We ran DFT-LDA on a (100)-oriented K₃F₂Br surface [#71] (10.7 Å thin film) and found that its electron affinity is 1.71 eV.
We ran HSE06 hybrid DFT on a (100)-oriented HfGeSe surface [#129] (7.4 Å thin film) and found that its electron affinity is 4.42 eV.
We ran r2SCAN meta-GGA on a (11-20)-oriented ordered Sn₀.₅Si₁.₅GeC surface [#156] (7.2 Å thin film) and found that its electron affinity is 4.48 eV.
We ran DFT (PBEsol) on a (010)-oriented BeHgZnTe₃ surface [#44] (6.4 Å thin film) and found that its electron affinity is 4.00 eV.